Calculated properties

Within r²SCAN+rVV10, Ta(NtBu)(NEt2)3 adsorbed on amorphous HfO2 with 6.7 OH per nm² (coverage 0.42 per nm², intact) (remark: one small patch, and a learned potential made the glass; at best metastable, as a reacted form is lower in r2SCAN+rVV10) is found to have a shortest H-bond distance r(H···N), surface O-H donor of 1.96 Å, a largest change in Ta–N bond distance upon adsorption of 0.053 Å and a largest change in C–N bond distance upon adsorption of 0.011 Å.
Within HSE, interstitial Al in zinc-blende BP (space group F-43m) (charge +3) (remark: from a small supercell, whose images affect the defect strongly) is found to have a nearest-neighbor Al–B distance (4 B atoms) of 2.05 Å, an Al–B bond-stretching stiffness for each of the 4 B atoms closest to Al of 8.8 eV/Å², a nearest-neighbor Al–P distance (6 P atoms) of 2.38 Å and an Al–P bond-stretching stiffness for each of the 6 P atoms closest to Al of 6.9 eV/Å².
Within HSE, Ge on Si's site next to a vacancy of Si in diamond cubic Si (space group Fd-3m) (charge +1, spin 1/2, about Cs symmetry, nucleus: Si with 4 Si at 2.36 Å, 5.92 Å from the atom with the most spin) (remark: sensitive to the k-mesh; the isotropic part lacks core polarization) is found to have an A_iso(²⁹Si) of -11.1 MHz and an axial spin-dipolar term b of the ²⁹Si A-tensor (A∥ = a_iso + 2b) of -2.01 MHz.
gaseous Fe(CO)2 (name: dicarbonyliron) was studied in PBE0-D3(BJ)//ωB97X-D3(BJ) (remark: not checked against measurements; the double hybrid and the other functionals disagree; a ground state's spin is unsure), where its adiabatic EA equals 1.03 eV and its E(neutral) − E(anion) at the anion's equilibrium geometry equals 1.14 eV.